Calculated properties

AuCu5Sn6 in C2/m, +1% uniaxial strain along [100] | PBEsol | N(E) within ~0.4 eV of EF: 0.342 states/eV per atom | ΔE vs. the undeformed cell: 0.503 meV/atom | tension-positive uniaxial stress: 0.805 GPa
ScMnSi in P-62m, FM | PBEsol | N(E) within ~0.4 eV of EF: 0.626 states/eV per atom | spin polarization ratio near the Fermi energy: -25.51 % | max. atomic spin moment ms: 2.052 μB
B3N2Sb in P-6m2 | vdW-DF (remark: doubtful) | N(E) within ~0.4 eV of EF: 0.153 states/eV per atom
PtNiSi2 in Pm | PBE | N(E) within ~0.4 eV of EF: 0.288 states/eV per atom
FeMo2 in P-3m1, ordered P-3m1 structure with 42% unlike-atom pairs | r2SCAN+rVV10 | N(E) within ~0.4 eV of EF: 0.683 states/eV per atom | spin polarization ratio near the Fermi energy: 15.37 % | max. atomic spin moment ms: 2.628 μB
Mn3Co2NiSi6 in Cmmm, in the Mn3Co2NiGe6 lattice | r²SCAN | N(E) within ~0.4 eV of EF: 0.403 states/eV per atom | spin polarization ratio near the Fermi energy: -16.06 % | max. atomic spin moment ms: 2.284 μB
Pt2NiCu9 in P4/mmm, -1% isotropic strain within the (110) plane | LDA (remark: doubtful) | N(E) within ~0.4 eV of EF: 0.448 states/eV per atom
W2Mo2BP in P2_1, uniaxial strain ∥ [100]: +0.5% | optB86b-vdW | N(E) within ~0.4 eV of EF: 0.552 states/eV per atom
Ta5Ge3 in I4/mcm, +1% biaxial strain in the (001) plane | MS2 | N(E) within ~0.4 eV of EF: 0.382 states/eV per atom
TiMo3S8 in P-6m2 | LDA | N(E) within ~0.4 eV of EF: 0.130 states/eV per atom
Ca3Cu2O4Cl2 in I4/mmm | PBEsol (remark: doubtful) | N(E) within ~0.4 eV of EF: 0.148 states/eV per atom
NaMg14Nb in P-6m2, ε_biax = +3% in the (11-20) plane, all other strains zero | r²SCAN | N(E) within ~0.4 eV of EF: 0.525 states/eV per atom
In2TeO3 in Pma2 | rev-vdW-DF2 | N(E) within ~0.4 eV of EF: 0.048 states/eV per atom
RuTe2 in Pa-3, at 6 GPa | PBEsol+SOC | N(E) within ~0.4 eV of EF: 0.557 states/eV per atom
ordered Hf0.625Ti0.375N in C2/m | AM05 | N(E) within ~0.4 eV of EF: 0.354 states/eV per atom
Nb3TaC3Si in P3m1, in the Nb3VC3Si lattice | LDA | N(E) within ~0.4 eV of EF: 0.421 states/eV per atom